{"formula": "TiSn3O8", "sg": "Immm", "xc": "DFT-r2SCAN", "Fröhlich polaron binding energy E_p (hole) [meV]": 211, "electron polaron binding energy (Fröhlich model) [meV]": 200}
{"formula": "Rb2Zn(H2P2O7)2·2H2O", "sg": "P-1", "xc": "DFT-r2SCAN", "root-mean-square displacement of Rb along one axis at 0 K [Å]": 0.056, "root-mean-square displacement of Zn along one axis at 0 K [Å]": 0.047, "root-mean-square displacement of H along one axis at 0 K [Å]": 0.131, "root-mean-square displacement of P along one axis at 0 K [Å]": 0.047, "root-mean-square displacement of O along one axis at 0 K [Å]": 0.068}
{"formula": "CdHg2S3", "sg": "Cmc21", "case": "temp. 300 K", "xc": "r²SCAN+rVV10", "upper cut-off frequency enclosing 50% of the integrated spectral thermal conductivity κ(ω) for 100 nm grains [cm⁻¹]": 41, "upper cut-off frequency enclosing 90% of the integrated spectral thermal conductivity κ(ω) for 100 nm grains [cm⁻¹]": 105}
{"formula": "BaP3", "sg": "C2/m", "xc": "r²SCAN+rVV10", "dν/dP of the highest-wavenumber mode [cm-1/GPa]": 5.3, "Grüneisen parameter γ_i of the highest-wavenumber mode": 0.56, "minimum mode Grüneisen parameter γ_min (ω ≥ 50 cm-1)": 0.1, "K [GPa]": 48}
{"formula": "Mn2SrAs2", "sg": "I4/mmm", "xc": "DFT-r2SCAN", "vibrational Helmholtz free energy at 50 K [meV/atom]": 27, "vibrational Helmholtz free energy at 100 K [meV/atom]": 22, "vibrational Helmholtz free energy at 200 K [meV/atom]": 0.0, "vibrational Helmholtz free energy at 298 K [meV/atom]": -33, "vibrational Helmholtz free energy at 600 K [meV/atom]": -178, "vibrational Helmholtz free energy at 1000 K [meV/atom]": -431}
{"formula": "orthorhombic SnF2", "case": "hole carriers", "xc": "HSE06 + SOC", "thermopower S with 1e+18 carriers/cm³ at 300 K [μV/K]": 526, "thermopower S with 1e+19 carriers/cm³ at 300 K [μV/K]": 330, "thermopower S with 1e+20 carriers/cm³ at 300 K [μV/K]": 149, "thermopower S with 1e+21 carriers/cm³ at 300 K [μV/K]": 43}
{"formula": "brucite MgO2H2", "sg": "P-3m1", "xc": "r²SCAN+rVV10", "remark": "has imaginary modes", "wavenumber of the most imaginary phonon mode [cm⁻¹]": -143, "frequency of the highest phonon mode [cm⁻¹]": 3845, "highest long-wavelength LO phonon frequency ω_LO [cm⁻¹]": 3845}
{"formula": "SnSbF5", "sg": "Cc", "xc": "DFT-r2SCAN", "highest polar longitudinal optical phonon frequency [cm⁻¹]": 615}
{"formula": "Mg2Ir5SiB2", "sg": "P4/mbm", "case": "electrons", "xc": "HSE06 + SOC", "thermopower S with 1e+18 carriers/cm³ at 300 K [μV/K]": 4, "thermopower S with 1e+19 carriers/cm³ at 300 K [μV/K]": 4, "thermopower S with 1e+20 carriers/cm³ at 300 K [μV/K]": 4, "thermopower S with 1e+21 carriers/cm³ at 300 K [μV/K]": 5}
{"formula": "VMgBiO5", "sg": "P21/c", "case": "hole carriers", "xc": "HSE06 + SOC", "thermopower S with 1e+18 carriers/cm³ at 900 K [μV/K]": 820, "thermopower S with 1e+19 carriers/cm³ at 900 K [μV/K]": 622, "thermopower S with 1e+20 carriers/cm³ at 900 K [μV/K]": 423, "thermopower S with 1e+21 carriers/cm³ at 900 K [μV/K]": 221}
{"formula": "Bi2Ba3", "sg": "P-3m1", "case": "temp. 600 K", "xc": "r²SCAN+rVV10", "lattice thermal conductivity along the a axis [W/mK]": 0.46, "lattice contribution to the b-axis thermal conductivity [W/mK]": 0.46, "κ_L,c [W/mK]": 0.46}
{"formula": "CdTe", "xc": "r²SCAN+rVV10", "specific heat capacity at constant volume c_V (T = 298 K) [J/g·K]": 0.203}